Within DFT (r2SCAN), a (110)-oriented surface of cubic Laves phase YRh2 (terminated by a half layer of Rh, with YRh beneath) is found to have a mean in-plane tensile surface stress of 1.5 N/m.

Within DFT (r2SCAN), a (110)-oriented surface of ZnInON in No. 26 (ZnInON-terminated, with ZnInON beneath) is found to have a specific surface energy of 1.38 J/m^2.

A Zn vacancy in Cu2ZnGeTe4 in No. 82 was studied in r2SCAN+rVV10 with HSE06 band edges, where its charge-state transition level (0/-1) referenced to the VBM equals 0.02 eV, its charge-state transition level (0/-1) under the CBM equals 0.53 eV, its charge-state transition level (-1/-2) referenced to the VBM equals 0.08 eV and its charge-state transition level (-1/-2) under the CBM equals 0.46 eV.

Within r2SCAN+rVV10, NiPt3Se8 in No. 166 is found to have a DOS at E_F with SOC of 0.17 per eV per atom.

A Ge vacancy in Bi2GeO5 in No. 36 (in the growth that favours it most) was studied in r2SCAN with HSE06 band edges, where its formation energy in the -4 charge state with the Fermi level at the valence band maximum equals 11.22 eV.

Within DFT (r2SCAN), a (100)-oriented surface of magnesium tetraborate (MgB4O7) in No. 63 (O-terminated, with B beneath) is found to have a specific surface energy of 0.93 J/m^2.

Within DD-RSH-CAM, H in an interstitial position in Ba2CaF6 in No. 71 is found to have a charge-state transition level (+1/-1) referenced to the VBM of 8.57 eV and a charge-state transition level (+1/-1) under the CBM of 3.78 eV.

Within DFT (r2SCAN), F hopping between interstitial positions in strontium titanate (SrTiO3) (tetragonal, -1 charge state) (remark: this method missed its lab check) is found to have a ΔE_m for migration in the (1 1 0) plane of 0.92 eV.

Within r2SCAN with HSE06 band edges, antisite Ge on the Mg sublattice in magnesium germanium arsenide (MgGeAs2) in No. 122 (in the growth that favours it most) is found to have a formation energy in the +2 charge state with the Fermi level at the valence band maximum of -0.29 eV, a formation energy in the +1 charge state with the Fermi level at the valence band maximum of 0.47 eV, a formation energy in the 0 charge state with the Fermi level at the valence band maximum of 1.48 eV, a formation energy in the -1 charge state with the Fermi level at the valence band maximum of 3.29 eV, a formation energy in the -2 charge state with the Fermi level at the valence band maximum of 4.89 eV and a formation energy in the -3 charge state with the Fermi level at the valence band maximum of 6.80 eV.

Within hybrid DFT (HSE06), a (010)-oriented surface of copper(II) hexafluoroantimonate (CuSb2F12) in No. 2 (terminated by 2 F (out of 6 F), with Sb, 4 F (out of 6 F) and Cu beneath, from the bulk band edges) is found to have an electron affinity (EA) of 6.95 eV.

Within hybrid DFT (HSE06), a substitutional Ag impurity at the Cd site in CdSO4·H2O in No. 14 is found to have a charge-state transition level (+1/0) referenced to the VBM of 0.36 eV, a charge-state transition level (+1/0) under the CBM of 5.26 eV, a charge-state transition level (0/-1) referenced to the VBM of 2.08 eV and a charge-state transition level (0/-1) under the CBM of 3.54 eV.

An Ac vacancy in AcSF in No. 129 was studied in r2SCAN with HSE06 band edges (remark: further charges may be stable), where its unpaired electron count at charge +3 equals 0.00, its unpaired electron count at charge +1 equals 0.00, its unpaired electron count at charge -1 equals 0.00, its unpaired electron count at charge -2 equals 1 and its unpaired electron count at charge -3 equals 0.00.

Within r2SCAN with HSE06 band edges, a substitutional As impurity at the Ge site in orthorhombic barium digermanide (site 4c at 0.2 0.25 0.46, in the growth that favours it most) (remark: further charges may be stable) is found to have a formation energy in the +1 charge state with the Fermi level at the valence band maximum of -0.07 eV, a formation energy in the 0 charge state with the Fermi level at the valence band maximum of 0.82 eV and a formation energy in the -1 charge state with the Fermi level at the valence band maximum of 1.69 eV.

A substitutional O impurity at the P site in ordered Ga0.875Al0.125P in No. 216 (site 16e at 0.38 0.38 0.38, in the growth that favours it most) was studied in r2SCAN with HSE06 band edges, where its defect formation energy at mid-gap equals 3.42 eV.

A (100)-oriented surface of Gd3Ir in No. 62 (terminated by 2 Gd, with Ir beneath) was studied in DFT (r2SCAN), where its mean in-plane tensile surface stress equals 1.7 N/m.

Within DFT (r2SCAN), a self-localized electron in orthorhombic magnesium silicon nitride in No. 33 (remark: no self-trapped carrier was found) is found to have a stabilisation energy of the self-trapped state of 0.00 eV.